Task: estimate the rigid-ion Morse (force field) result for Sr3Ni2O5 (Immm) (remark: doubtful: it relaxed to a cell whose proportions differ from the given one's by over 8%).
Answer: frequency of the lowest Γ-point optical mode (negative values denote imaginary frequencies) 53.44 cm⁻¹

Task: estimate the DFT-PBEsol result for the Ir-Cu-Ni-Al compound IrCu2NiAl4 (Pmm2) (same cell size and shape as IrPt2NiAl4).
Answer: calculated energy band gap 0.00 eV

Task: estimate the DFT-r2SCAN result for copper aluminum titanium oxide (CuAlTi2O6) (R3) ((0001)-plane biaxial strain: -2.25%).
Answer: average volume per atom 9.5 Å³ per atom

Task: estimate the DFT-HSE06 result for Mg2Ge2N3Cl3 (R3) ((10-10) biaxial strain, ε_∥ = +3.6%, ε_⊥ = 0).
Answer: calculated energy band gap 2.88 eV

Task: estimate the AM05 result for Mg2TiSiO6 (Cm) (remark: without LO-TO splitting).
Answer: maximum zone-center phonon frequency (no LO-TO splitting) 975 cm⁻¹

Q: What does DFT-PBEsol give for Ti2PdZn (P4/mmm) (+1% biaxial strain in the (001) plane)?
A: The frequency of the lowest Γ-point optical mode (negative values denote imaginary frequencies) is 126.9 cm⁻¹.

Task: estimate the PBE+D3(BJ) result for InGa3Se2S2 (P3m1) (remark: doubtful).
Answer: mean high-frequency relative permittivity 7.338

Q: What does PET-OMAD-S (machine-learned potential) give for the Sr-Hg-Cd-Sn compound Sr2Hg4CdSn (R-3m)?
A: The c44 is 8.10 GPa.

Q: What does MACE-MPA-0 (machine-learned potential) give for beryllium cadmium oxide (BeCd3O4) (Cm)?
A: The average volume per atom is 13.9 Å³ per atom.

Q: What does DFT-PBE give for Pd2Ir2GeSi3 (Pm)?
A: The DOS within ~0.2 eV of E_F is 0.238 states/eV per atom.

Q: What does DFT-PBEsol give for the Co-Ni-Cu compound CoNiCu (P3m1)?
A: The DOS within ~0.2 eV of E_F is 1.111 states/eV per atom, the average electron speed at the Fermi level is 2.929 10⁵ m/s, the spin polarization near the Fermi level is -68.13 % and the maximum atom-resolved spin moment is 1.673 μB.

Q: What does DFT-PBEsol give for Sn2Si3C4Ge (Cm) ((001)-plane biaxial strain: +2%)?
A: The energy relative to the unstrained structure is 8.068 meV/atom and the mean in-plane normal stress in the tension-positive convention is 4.835 GPa.

Task: estimate the DFT (LDA) result for BaSrNb2O6 (P4/mmm).
Answer: bulk modulus B_0 206 GPa

Task: estimate the DFT (LDA) result for rubidium silver manganese fluoride (Rb2AgMnF6) (Fm-3m).
Answer: DOS within ~0.2 eV of E_F 0.200 states/eV per atom, spin polarization near the Fermi level 100 % and maximum atom-resolved spin moment 3.947 μB

Q: What does r2SCAN+rVV10 give for As4S3Te3 (C2/m)?
A: The a-axis length is 19.97 Å, the unit-cell edge length b is 3.842 Å, the lattice parameter c is 6.523 Å, the density is 5.183 g/cm³, the mean nearest-neighbour (NN) spacing is 2.572 Å and the angle between the a and c axes of the conventional cell is 94.35 deg.

Experiment gives unstrained MnB2 (P6/mmm) a = 3.009, c = 3.039 Å. Experiment gives unstrained MnB2 (hexagonal, P6/mmm) a density of 5.3 g/cm³ (298 K).
Task: estimate the DFT-PBEsol result for manganese boride (MnB2) (P6/mmm) ((0001)-plane biaxial strain: +2.25%).
Answer: a-axis length 3.057 Å, lattice parameter c 2.844 Å, density 5.523 g/cm³, mean nearest-neighbour (NN) spacing 1.932 Å, minimum distance from Mn to its nearest neighbors 2.267 Å and longest center-to-vertex distance in the Mn coordination polyhedron 2.267 Å